{"compound": "Al4 As1 Sb3", "space_group": "P-43m, No. 215", "system": "K at the Al position, an ordered alloy", "method": "DD-RSH-CAM", "remark": "a further charge may be stable", "maximum stable charge state, q_max [e]": 1, "lower limit of the stable charge states [e]": -2}
{"compound": "hydroxylated α-Al2O3(0001) (15.3 bridging OH nm⁻²)", "system": "reaction O-H* + Y(MeCp)3 → O-Y(MeCp)2* + MeCpH (first ligand exchange), 1.37 nm² cell", "method": "RPBE//r²SCAN+rVV10", "remark": "not checked against measurements", "reaction energy with reactants and products at infinite separation [eV]": 0.88, "E_rxn at the preferred site among those considered (non-interacting reactants to non-interacting products) [eV]": 0.29, "reaction energy from isolated reactants to adsorbed products (before desorption) [eV]": 1.22, "ΔE for desorption of the volatile product [eV]": -0.35}
{"compound": "Al atom dissolved interstitially in amorphous As2Se3", "system": "charge +1, mean over cells' lowest sites", "method": "DFT (r2SCAN)", "remark": "a learned potential made the glass; the guest binds to a flaw of the glass in some cells", "Bader charge of Al [e]": 2.20, "spin moment of the whole cell (N↑ − N↓) [Bohr magnetons]": 0.0}
{"compound": "low-density non-crystalline InGaZnO4 (mass density 5.53 g/cm³)", "system": "Zn atom (bonded to 4 O; 3.30 Å from the defect) at an O vacancy holding two H (charge 0; as two H on metals; the missing O was bonded to 3 In and 1 Ga; nearest metals Ga at 1.9 Å, In at 2.3 Å, In at 2.4 Å, In at 2.8 Å and Zn at 3.3 Å)", "method": "HSE06 on r²SCAN geometries", "remark": "such values missed their lab check; a learned potential made the glass; includes a lasting rearrangement of the glass", "⁶⁷Zn quadrupole coupling C_Q (eQV_zz/h) [MHz]": -21.9}
{"compound": "the reaction TiCl4* → TiCl3* + Cl* on Al-terminated γ-TiAl(110) precovered with 6.6 C2H5 per nm²", "system": "1.37 nm² cell", "method": "harmonic transition-state theory on RPBE//rev-vdW-DF2", "remark": "the surface itself rearranges; may include the slab's own magnetism; the program warned about an electronic state; an adsorbed state may be short-lived; the saddle has no imaginary mode on a rigid slab; the layer rearranges into a higher form than its reference, and a lower one may exist; may include a further rebuilding of the surface; may be too fast, as any rise to the separated fragments isn't counted; the reactant is unbound in this method, so this means little", "log10(k1/s⁻¹), forward step, T = 200 °C": -13.5, "log10(k1/s⁻¹), forward step, T = 300 °C": -8.9, "log10(k1/s⁻¹), forward step, T = 400 °C": -5.7}
{"compound": "5-atom Ru cluster adsorbed on Si(111) whose top Si atoms each carry one CH3", "method": "r²SCAN+rVV10", "remark": "this method missed its lab check; reactions weren't searched for, so a lower one may exist", "energy of the surface-bond-breaking configuration relative to the lowest-energy intact configuration [eV]": 0.10}
{"compound": "4H-silicon carbide", "system": "C interstitial next to Ti at the Si position, 4H polytype, charge -1, spin 1/2, on the quasi-cubic site of Si, about Cs symmetry, nucleus: Si with 4 C at 1.80 to 1.90 Å, 2.62 Å from the atom with the most spin, mean of 2 alike", "method": "hybrid DFT (HSE06)", "remark": "the isotropic part lacks core polarization", "smallest-magnitude principal value of the ²⁹Si hyperfine tensor [MHz]": -131, "²⁹Si A-tensor principal component of second-largest magnitude [MHz]": -132, "largest-magnitude principal component of A(²⁹Si) [MHz]": -159}
{"compound": "amorphous 4:1:1 indium-gallium-zinc oxide", "system": "In atom (bonded to 6 O; 3.34 Å from the defect) at interstitial H (charge +1; as a hydroxyl; nearest metals Ga at 2.6 Å, In at 2.6 Å, In at 2.8 Å, In at 3.0 Å and In at 3.3 Å)", "method": "HSE06 on r²SCAN geometries", "remark": "such values missed their lab check, which had only other elements; a learned potential made the glass; the structure isn't a minimum in HSE06; includes a lasting rearrangement of the glass", "¹¹⁵In NQCC (C_Q) [MHz]": 109}
{"compound": "single tungsten adatom on Ta(110) whose surface layer is a quarter Mo", "method": "DFT-PBEsol", "remark": "the same calculation in r2SCAN+rVV10 missed its lab check on metal adatoms; the added element's arrangement is assumed", "adatom binding energy relative to the free atom (negative = bound) [eV]": -7.476}
{"compound": "reaction Al(C2H5)(Cp)* → Al(Cp)* + C2H5* on Al-terminated NiAl(100)", "method": "optB88-vdW//rev-vdW-DF2", "remark": "the same calculation in rev-vdW-DF2 missed its lab check; an adsorbate's ring lies on the surface, and has nearly left its metal", "activation barrier relative to the adsorbed reactant [eV]": 0.69}
{"compound": "single Cl adatom on bare rutile TiO2(110)", "method": "transition-state theory on rev-vdW-DF2 with r²SCAN+rVV10's prefactor", "remark": "the same calculation in r2SCAN+rVV10 missed its lab check on barriers; depends on the slab's thickness", "adatom hop rate per path along the second-easiest diffusion direction at 25 °C [s⁻¹]": 0.00060, "adatom hop rate per path along the second-easiest diffusion direction at 100 °C [s⁻¹]": 0.83, "adatom hop rate per path along the second-easiest diffusion direction at 250 °C [s⁻¹]": 3200, "adatom hop rate per path along the second-easiest diffusion direction at 400 °C [s⁻¹]": 310000}
{"compound": "Re (rhenium)", "space_group": "P63/mmc, No. 194", "system": "substitutional Co solute on the Re site at the (0001) deformation fault (I2)", "method": "DFT (r2SCAN)", "remark": "not checked against measurements", "segregation energy at the site closest to the fault plane (negative = bound) [eV]": 0.120, "E_seg at the most stable site near the fault, negative for binding [eV]": 0.001}